| Crystal | Space group | System | Theory | Remark | Result |
|---|---|---|---|---|---|
| mazorite (Ba3(PO4)2) | - | substitutional Y impurity at the Ba site, 3a site, fractional coordinates 0, 0, 0, growth limit where the defect forms most readily | r²SCAN with HSE06 band edges | - | formation energy with Fermi level at valence band top (charge +1) -2.47 eV; formation energy with Fermi level at valence band top (charge 0) 3.37 eV; formation energy with Fermi level at valence band top (charge -1) 9.24 eV; formation energy with Fermi level at valence band top (charge -2) 15.38 eV; formation energy with Fermi level at valence band top (charge -3) 21.06 eV |
| alpha-NaFeO2-type SrHfN2 | - | substitutional Eu impurity at the Sr site, growth conditions giving the lowest defect formation energy | r²SCAN with HSE06 band edges | - | formation energy with Fermi level at valence band top (charge +2) -0.22 eV; formation energy with Fermi level at valence band top (charge +1) -0.61 eV; formation energy with Fermi level at valence band top (charge 0) 0.24 eV |
| tetragonal Mn2Ni3Zn | P4/mmm, tetragonal | - | r²SCAN + spin-orbit coupling | - | magnetic anisotropy constant -0.032 MJ/m³; magnetic anisotropy energy -0.0029 meV per magnetic atom |
| monoclinic Zn2Si2SbAs3 | C2, monoclinic | - | DFT-r2SCAN | - | rms displacement along one axis at 0 K (Zn) 0.047 Å; rms displacement along one axis at 0 K (Si) 0.049 Å; rms displacement along one axis at 0 K (Sb) 0.037 Å; rms displacement along one axis at 0 K (As) 0.041 Å |
| monoclinic AgAuTe2Se2 | P2/c, monoclinic | Mössbauer signal from 197Au nuclei | r²SCAN+rVV10 | - | quadrupole splitting (Au) 2.43 mm/s; field gradient Vzz (Au) 22.9 ×10²¹ V/m²; field gradient's asymmetry (Au) 0.10 |
| ScCu–gallium nitride (0001) interface | - | - | DFT-r2SCAN | - | interface energy -1.14 J/m² |
| Ba2Sr3CaMg2Si4O16 | Pm | electrons | r²SCAN + spin-orbit coupling | - | highest power factor over relaxation time (with a coefficient of at least 100 microvolt per K, 900 K) 17 ×10¹⁰ W/(m K² s) |
| Ba6NiPd2Au | R3 | - | DFT-r2SCAN | - | field gradient Vzz (Au) -5.52 ×10²¹ V/m²; field gradient's asymmetry (Au) 0.00 |
| monoclinic Ni4Ir2Pt3 | C2/m, monoclinic | Mössbauer signal from 193Ir nuclei | DFT-r2SCAN | - | quadrupole splitting (Ir) 0.36 mm/s; field gradient Vzz (Ir) 2.16 ×10²¹ V/m²; field gradient's asymmetry (Ir) 0.69 |
| LiNbO3-type LiOsO3 | R3c, rhombohedral | - | DFT-r2SCAN | - | quadrupole coupling size (Os) 33.0 MHz; highest NQR line (Os) 16.5 MHz |
| monoclinic Cu2ZnIn2S5 | Cm, monoclinic | - | DFT-r2SCAN | - | rms displacement at 298 K (Cu, a) 0.130 Å; rms displacement at 298 K (Cu, b) 0.126 Å; rms displacement at 298 K (Cu, c) 0.136 Å; rms displacement at 298 K (Zn, a) 0.112 Å; rms displacement at 298 K (Zn, b) 0.111 Å; rms displacement at 298 K (Zn, c) 0.112 Å |
| trigonal Cs3Na2HgF9 | P-3m1, trigonal | - | DFT-r2SCAN | - | quadrupole coupling size (Hg) 7.68 MHz; highest NQR line (Hg) 3.84 MHz |
| rhombohedral Ag6MgF8 | R-3, rhombohedral | - | GW (G₀W₀@r²SCAN) | - | calculated least direct gap 3.31 eV; calculated band gap with spin-orbit coupling 3.10 eV; calculated least direct gap with spin-orbit coupling 3.22 eV |
| rhombohedral Mn3RuS6 | R-3, rhombohedral | - | r²SCAN + spin-orbit coupling | - | magnetic anisotropy constant -0.70 MJ/m³; magnetic anisotropy energy -0.25 meV per magnetic atom |
| BiBrTe on In2Se3-tet | - | - | r²SCAN+rVV10 with HSE06 band edges | - | electron barrier from the lower sheet into the upper -0.646 eV |
| LiZn(100) on a palladium diselenide (001) substrate | - | - | r²SCAN+rVV10 with HSE06 band edges | this method failed a lab check: a barrier's change between two metals on one substrate | electron barrier 0.41 eV |
| monoclinic KB21H18 | C2, monoclinic | hole-type charge carriers | r²SCAN + spin-orbit coupling | The holes are so heavy that they may hop rather than move in bands, which the calculation assumes | highest power factor over relaxation time (300 K) 3.0 ×10¹⁰ W/(m K² s); highest power factor over relaxation time (600 K) 3.4 ×10¹⁰ W/(m K² s); highest power factor over relaxation time (900 K) 3.5 ×10¹⁰ W/(m K² s) |
| SrIrAl6 | P4/mmm | - | DFT-r2SCAN | - | field gradient Vzz (Ir) 8.60 ×10²¹ V/m²; field gradient's asymmetry (Ir) 0.00 |
| tetragonal Hf2FeIr | P4/mmm, tetragonal | - | DFT-r2SCAN | - | field gradient Vzz (Hf) -0.22 ×10²¹ V/m²; quadrupole coupling size (Hf) 17.8 MHz; highest NQR line (Hf) 3.81 MHz |
| cubic Cr3Zn2N | P4132, cubic | - | r²SCAN + spin-orbit coupling | - | magnetic anisotropy constant 0.28 MJ/m³; magnetic anisotropy energy 0.042 meV per magnetic atom; magnetic anisotropy field 1.4 T; magnetic hardness parameter 1.22; bound on the energy product 46 kJ/m³ |
| orthorhombic Y4AgSe3 | Cmmm, orthorhombic | - | DFT-r2SCAN | - | lowest plasmon 12.50 eV |
| monoclinic Ba3Ca2Si2N6 | C2/c, monoclinic | hole-type charge carriers | HSE06 + spin-orbit coupling | - | Seebeck coefficient at 300 K (doping 1e+21 per cm³) 68 μV/K |
| monoclinic Bi3ScSe6 | P21/m, monoclinic | conduction electrons | r²SCAN + spin-orbit coupling | The undoped crystal's own electrons and holes change the coefficient by 10 μV/K or more up to 10¹⁹ per cm³ at 600 K and up to 10¹⁹ at 900 K, and the second set's often at heavier doping and lower temperature too. Those values hang on the gap, and on giving electrons and holes the same relaxation time. r2SCAN usually makes a gap too narrow. HSE06 gives these bands a gap of 0.56 eV | Seebeck coefficient at 600 K (doping 1e+21 per cm³) -15 μV/K |
| orthorhombic MnSiN2 | Pna21, orthorhombic | neutral Si vacancy, Si-rich chemical potentials | DFT-r2SCAN | - | unrelaxed formation energy 10.87 eV |
| hexagonal Sr2Mg6Au3 | P-62m, hexagonal | - | DFT-r2SCAN | - | field gradient Vzz (Au) -8.79 ×10²¹ V/m²; field gradient's asymmetry (Au) 0.38 |
| monoclinic Co3TeO8 | C2/m, monoclinic | - | r²SCAN+U+rVV10 | - | electrons per atom (filled shells, O 2p) 4.9; band centre from the valence band top (filled shells, O 2p) -3.54 eV |
| C17H15N3OS | P-1 | - | r²SCAN+rVV10 shifted to the HSE06 gap | - | Abbe number 7.2 |
| orthorhombic CaCoO(AsO4) | P212121, orthorhombic | - | r²SCAN+U | - | mean Bader basin volume (Ca) 12.1 Å³; mean Bader basin volume (Co) 7.8 Å³; mean Bader basin volume (As) 7.5 Å³; mean Bader basin volume (O) 14.1 Å³ |
| tetragonal WCo8 | I4/mmm, tetragonal | - | r²SCAN + spin-orbit coupling | - | magnetic anisotropy constant -3.83 MJ/m³; magnetic anisotropy energy -0.30 meV per magnetic atom |
| Sc4MnRu5 | P4/mmm | - | r²SCAN + spin-orbit coupling | - | orbital moments (spins along b, Mn) 0.027 μB; orbital moments (spins along a, Mn) 0.028 μB |
| monoclinic ZrTe2Br2 | C2/m, monoclinic | - | r²SCAN+rVV10 shifted to the HSE06 gap | - | direct absorption at 589 nm 25 per μm |
| B-terminated aluminium diboride-type aluminum diboride (0001)–titanium nitride (001) interface | - | - | r²SCAN+rVV10 | this method failed its lab check | contact angle 60 degrees |